Calculated properties

We ran r²SCAN on Al on Hf's site in monoclinic HfO2 (P21/c) and found that its net atomic charge of Al from Bader analysis, defect charge state +1 is 2.60 e and its net atomic charge of Al from Bader analysis, defect charge state -1 is 2.59 e.

When TiCl4 on an unpassivated Si0.5Ge0.5(100) film surface, buckled dimers, primitive (2×2) reconstruction (coverage 0.82 per nm², reacted: split into TiCl3 (on Ge and Si) and Cl (on Si), 1 Ti-Cl bond opened) is calculated with rev-vdW-DF2//r2SCAN+rVV10 (remark: the same calculation in r2SCAN+rVV10 missed its lab check; one random arrangement of the alloy; other products may be lower), the ΔE_ads, reactive, from the gas phase (exothermic < 0) is -1.79 eV.

When a free-standing (-111) film of 5 cation layers cut from monoclinic (P21/c) Hf0.5Zr0.5O2 (Hf and Zr in alternate planes, with 3 NH3 taken up on each face per 44 Å² cell) is calculated with one-shot HSE06 on r2SCAN+rVV10 orbitals and geometries (remark: not checked against measurements; sensitive to the arrangement of H; the k-mesh can miss a band edge), the IP (surface with the higher vacuum level) is 5.18 eV, the depth of the valence band maximum below the lower of the two surface vacuum levels is 5.15 eV, the electron affinity referenced to the higher of the slab's two vacuum levels is 0.77 eV, the electron affinity χ at the face with the lower vacuum level is 0.75 eV and the computed bandgap (counting any surface states) is 4.41 eV.

We ran r2SCAN on HSE06 geometries on Zn on a lattice site (Zn_Si) in Si (charge q = 0, electron spin 1, symmetry ≈ C_3v) (remark: the ground state is unsure; sensitive to the k-mesh) and found that its net spin magnetization summed over all Si sites is 1.79 electrons and its net spin magnetization summed over all Zn sites is 0.21 electrons.

When H⁻ formation from gaseous SnH3I by electron-induced ion-pair dissociation, leaving SnH2I⁺ is calculated with r2SCAN-D4//ωB97X-D3(BJ) (remark: not checked against measurements), the thermodynamic threshold (T = 0 K) is 9.92 eV.

When the gas-phase dissociative electron attachment e⁻ + IrHF3 → IrHF2 + F⁻ is calculated with CCSD(T)//ωB97X-D3(BJ) (remark: not checked against measurements), the thermodynamic threshold (T = 0 K) is -0.61 eV.

We ran harmonic transition-state theory on RPBE//rev-vdW-DF2 on the reaction W(N(CH3)2)2* → W(N(CH3)2)* + N(CH3)2* on W(110) and found that its base-10 logarithm of the forward reaction rate constant in s⁻¹ at 200 °C is -0.8, its base-10 logarithm of the forward reaction rate constant in s⁻¹ at 300 °C is 1.7, its base-10 logarithm of the forward reaction rate constant in s⁻¹ at 400 °C is 3.4 and its log10(k_rev/s⁻¹) at 300 °C, per site at unit coverages is 8.7.

When tetragonal (P42/nmc) ZrO2 with Ga on 3.12% of the cation sites and Nb on 3.12% of the cation sites (stress-free, one quasi-random Zr30GaNbO64 cell) is calculated with HSE06 on r2SCAN+rVV10 geometries (remark: not checked against measurements), the E_HOMO − E_HOMO(polar Pca2_1 phase), anion-aligned is -0.15 eV and the E_CBM − E_CBM(polar Pca21 phase), aligned at the anions is 0.08 eV.

We ran CCSD(T)//ωB97X-D3(BJ) on the gas-phase dissociation EtCpH → EtCp + H (parent molecule: 1-ethylcyclopentadiene) (remark: not checked against measurements) and found that its bond dissociation energy D_0 is 3.46 eV.

We ran r²SCAN on an O atom (bonded to 2 In and 2 Zn; 3.79 Å from the defect) at interstitial H (charge -1; as a hydroxyl; nearest metals Zn at 2.3 Å, In at 2.6 Å, Zn at 2.9 Å, In at 2.9 Å and Ga at 2.9 Å) in amorphous InGaZnO4 of low density (5.53 g/cm³) (remark: such values missed their lab check; a learned potential made the glass; metals trap two of the electrons, and in HSE06 such forms are almost never as stable as charge +1) and found that its ¹⁷O C_Q is 1.89 MHz and its electric-field-gradient (EFG) asymmetry η is 0.25.

When Ti(CH3CH(CH3)O)4 adsorbed on Si-terminated C49-TiSi2(021) (axes a < c < b) is calculated with detailed balance with unit sticking on optB88-vdW//rev-vdW-DF2 (remark: the same calculation in rev-vdW-DF2 missed its lab check on binding energies), the log10 of the thermal desorption rate constant k_des in s⁻¹ at 200 °C is 0.7, the log10 of the thermal desorption rate constant k_des in s⁻¹ at 300 °C is 4.3 and the log10 of the thermal desorption rate constant k_des in s⁻¹ at 400 °C is 6.7.

When intact adsorbed W(CO)6 on amorphous SiO2 surface at a coverage of 4.1 OH per nm² (adsorbate coverage of 0.69 per nm²) is calculated with r2SCAN on r2SCAN+rVV10 geometries (remark: one small patch, and a learned potential made the glass; the surface is metastable, as it has a lower form), the vacuum level (VL) shift due to the adsorbate, referenced to the adsorbate-free surface is 0.09 eV.

We ran optB88-vdW//rev-vdW-DF2 on RuCl2(CO)3 adsorbed on the Ru(0001) surface (remark: the same calculation in rev-vdW-DF2 missed its lab check; some starts fell apart, so it may be short-lived) and found that its chemisorption or physisorption energy (negative if bound) is -4.75 eV and its formation energy (reference states: Ru(s), CH4(g), H2O(g), HCl(g), H2(g)) is 0.86 eV.

We ran r²SCAN on an In atom (neighbours O at 2.06, 2.07, 2.13 and 2.13 Å; nearest metal Zn at 3.14 Å; 1.91 Å from the defect) at an O vacancy (charge +1; the missing O was bonded to 1 In, 1 Ga and 1 Zn; nearest metals Zn at 1.8 Å, In at 1.9 Å, Ga at 2.4 Å, Zn at 3.0 Å and In at 3.3 Å) in amorphous InGaZnO_x (In/Ga/Zn molar ratio 2/1/2) (remark: not checked against measurements; a learned potential made the glass; this method's Ga and In couplings were 30 to 70% too small in two measured radicals; the isotropic part lacks core polarization; this form is never the stable one in HSE06) and found that its ¹¹⁵In Fermi contact hyperfine coupling is 916 MHz, its ¹¹⁵In hyperfine coupling tensor principal component (smallest in magnitude) is 876 MHz, its principal value of A(¹¹⁵In) with the second-largest magnitude is 883 MHz and its principal value of A(¹¹⁵In) with the largest magnitude is 990 MHz.

When the reaction of the OH⁻ anion with Si(GeH3)2F–GeH3 (model compound for SiGe) that cleaves the Si–Ge linkage in water (3 added explicit waters, c(etchant) = 1 mol/L, along the associative path) is calculated with ωB97M-V/SMD//B3LYP-D4 (remark: this method missed its lab check), the electronic energy of the entrance-channel complex relative to the separated-reactant asymptote is -39.5 kJ mol⁻¹, the electronic energy ΔE of transition state 1 (2 hydrogen transfers and Si–O bond formation) referenced to the free reactants is -28.8 kJ mol⁻¹, the electronic energy of intermediate 1 (adduct) referenced to the infinitely separated reactants is -94.5 kJ mol⁻¹, the electronic energy of the bond-cleaved second intermediate (new substituent at the center) measured from the reactants at infinite separation is -88.4 kJ mol⁻¹, the electronic energy of TS3 (H transfer) relative to the separated reactants is -63.8 kJ mol⁻¹ and the electronic energy of the product complex relative to the isolated reactants is -157.2 kJ mol⁻¹.

When the reaction [C2H3O2]* + HfCl4 → Cl* + [C2H3O2]HfCl3 at a full inhibitor layer of acetic acid (bound by AcOH + OH* → C2H3O2* + H2O; 3.4 per nm²) on OH-terminated a-WO3 (4.1 OH/nm²) as a model for tungsten native oxide (1.46 nm² surface unit cell, gas-phase pressure of 10 Pa) is calculated with transition-state theory on rev-vdW-DF2//r2SCAN+rVV10 (remark: not checked against measurements; an unconfirmed saddle; one patch of a glass that a learned potential made; with estimated vibrations), the log k (base 10, k in s⁻¹) for the surface reaction from the adsorbed state at 250 °C is -7.4.

When Al(CH3)3 on Al/Ni-terminated NiAl(110) with preadsorbed acac (1.2 nm⁻²) (1.64 nm² cell, acac: acetylacetonate) is calculated with r2SCAN+rVV10//rev-vdW-DF2 (remark: the same calculation in rev-vdW-DF2 missed its lab check on clean surfaces), the chemisorption or physisorption energy (negative if bound) is -1.17 eV.

When the decomposition SiCl3F* → SiCl3* + F* over Si-terminated PtSi(011), indexed with b < a < c is calculated with RPBE//rev-vdW-DF2, the TS energy vs. gas-phase reactant is 1.34 eV.

We ran ωB97M-V/SMD//B3LYP-D4 with no outer waters on the displacement of H2O from [Fe(H2O)6]³⁺ by CH5N to form [Fe(CH5N)(H2O)5]³⁺ in aqueous solution (ligand, in any protonation state: methylamine) (remark: this method missed its lab check; the method's mean absolute error on like measurements is 8.1 log units) and found that its log10 of the stability constant at 25 °C is 6.6 and its ΔrG° at 25 °C is -37.9 kJ mol⁻¹.

When gaseous SiHFClI (name: chlorofluoroiodosilane) is calculated with ωB97X-D3(BJ), the R_Si–H is 1.466 angstrom, the R_Si–F is 1.589 angstrom, the R_Si–Cl is 2.026 angstrom, the R_Si–I is 2.391 angstrom, the angle Cl-Si-F is 108 deg and the angle Cl-Si-H is 110 deg.

We ran PBEsol on r2SCAN+rVV10 geometries on the bare (100) face of TiN and found that its electron work function is 2.91 eV.

When dissociative electron ionisation of an isolated CBr2I2 molecule into CBrI2⁺, atomic bromine and 2 outgoing electrons is calculated with ωB97M-V//ωB97X-D3(BJ), the thermodynamic threshold (T = 0 K) is 9.77 eV.

We ran r2SCAN ΔSCF on r2SCAN+rVV10 geometries on a C atom (bonded to H and 2 C; one of 3 alike) of gaseous tris(acetylacetonato)indium (In(acac)3) (isolated molecule) (remark: its lab check passed, but lacked some of these elements) and found that its C 1s core ionization energy (vacuum-level reference, calibrated using one measured peak) is 289.41 eV, its C 1s CLS relative to C coordinated to 4 H in an isolated CH4 molecule is -1.43 eV, its initial-state term of ΔEB(C 1s) relative to C attached to 4 H in CH4 gas is 0.07 eV and its screening term in ΔEB(C 1s) relative to C bound to 4 H in CH4(g) is -1.50 eV.

When a surface Mo atom (bonded to 10 Mo, and to O of the adsorbate; 0.1 Å above the adsorbate-free surface's top heavy atom; one of 2 alike) beside intact adsorbed tricarbonyl(1,3-cyclohexadiene)ruthenium on bare Mo(110) slab (adsorbate coverage of 0.89 per nm²) is calculated with r2SCAN on r2SCAN+rVV10 geometries, the Mo Bader charge (ground state) is 0.20 e and the Bader charge on core-ionised Mo, counting the hole's positive charge is -0.22 e.

We ran optB88-vdW//r2SCAN+rVV10 on tetrakis(dimethylamido)hafnium adsorbed on a full inhibitor layer of (dimethylamino)trimethylsilane (bound by SiMe3(NMe2) + H* → SiC3H9* + C2H7N; 3.9 per nm²), less one molecule per cell, on amorphous Ta2O5 with 4.7 OH per nm² (1.27 nm² cell) (remark: not checked against measurements; one patch of a glass that a learned potential made; the slab has a lower form) and found that its E_ads of the molecule (negative = bound) is -0.88 eV.

We ran DFT-LDA on wurtzite Al0.67Sc0.33N:Zn (18.8% of cation sites) with compensating N vacancies (6.25% of N sites) (fully relaxed, single Al23Sc16Zn9N45 SQS) and found that its open-circuit longitudinal sound velocity along the c axis is 7.19 km s⁻¹.

When an O atom (bonded to 2 Ga and 1 Zn; 3.67 Å from the defect) at interstitial H (charge +1; as a hydroxyl; nearest metals Ga at 2.5 Å, Ga at 2.5 Å, In at 2.6 Å, Ga at 2.9 Å and Ga at 3.3 Å) in amorphous InGaZnO_x (In/Ga/Zn molar ratio 1/2/1) is calculated with r²SCAN (remark: such values missed their lab check; a learned potential made the glass), the ¹⁷O C_Q is 4.92 MHz and the electric-field-gradient (EFG) asymmetry η is 0.60.

When the second transition state in the aqueous cleavage of the Si-N bond of SiF3-N(SiH3)2 (a cluster model of silicon nitride) by HF2⁻ with NH4⁺ (3 further explicit waters, etchant at 1 mol/L, its parts already together, associative path; at this point: Si-F forms and H transfer) is calculated with ωB97M-V/SMD//B3LYP-D4, the Si-N Wiberg bond order (bond to the leaving group) is 0.66, the IAO atomic charge at the Si centre is 1.96 e, the IAO charge on the leaving N is -1.34 e and the Wiberg bond index of the forming Si–F bond is 0.15.

We ran DLPNO-CCSD(T)/CBS//B3LYP-D4 plus ωB97M-V/SMD solvation on Si–N scission by OH⁻(aq) in SiH(NH2)2-NHSiH3 (H-rich nitride/polysilazane cluster model) (3 added explicit waters, c(etchant) = 1 mol/L, along the associative path) (remark: this method missed its lab check) and found that its G(product complex) − G(separated reactants) at 25 °C is -25.9 kJ mol⁻¹.

We ran transition-state theory on rev-vdW-DF2//r2SCAN+rVV10 on MoCl5 adsorbed on a full inhibitor layer of (dimethylamino)trimethylsilane (bound by SiMe3(NMe2) + H* → SiC3H9* + C2H7N; 2.5 per nm²) on amorphous Si2N2O with 1.7 NH2, 3.4 OH and 3.4 NH per nm² (1.18 nm² cell, gas at 10 Pa) (remark: not checked against measurements; one patch of a glass that a learned potential made; the slab has a lower form; with estimated vibrations) and found that its log10 of the fractional coverage of physisorbed or chemisorbed intact molecules in equilibrium with the gas at 400 °C, not counting reactions is -9.6.

When the gas-phase dissociative ionization e⁻ + tBuF → CH3CFCH3 + CH3⁺ + 2 e⁻ (parent molecule: tert-butyl fluoride) is calculated with CCSD(T)//ωB97X-D3(BJ), the thermodynamic threshold (T = 0 K) is 13.66 eV.

We ran DD-PBE0 on r2SCAN geometries on interstitial Li in amorphous Si2N2O (0 charge state, average over supercells) (remark: not checked against measurements; a learned potential made the glass; charge or spin leaves the guest in some cells; the guest binds to a flaw of the glass in some cells) and found that its barrier for 10 Å migration out of its deepest site is 1.51 eV.